Simulation summary

r²SCAN on HSE06 geometries run on alpha-aluminum(III) oxide, Ta-for-Al substitution, charge 0, spin 1, about C3 symmetry, nucleus: Al with 6 O at 1.84 to 2.00 Å, 3.5 Å from the atom with the most spin, mean of 3 alike (remark: the isotropic part lacks core polarization) finished: ²⁷Al Fermi contact coupling A_iso = 9.92 MHz, ²⁷Al anisotropic hyperfine constant b (A∥ = a + 2b) = 0.78 MHz
DD-PBE0 on HSE06 geometries run on wurtzite AlN [P63mc], Hf on Al's site next to a vacancy of Al, charge -1, spin 1/2, about C1 symmetry, nucleus: Al with 4 N at 1.87 to 1.89 Å, 1.89 Å from the atom with the most spin (remark: the isotropic part lacks core polarization) finished: ²⁷Al Fermi contact coupling A_iso = -25.6 MHz, ²⁷Al anisotropic hyperfine constant b (A∥ = a + 2b) = 1.25 MHz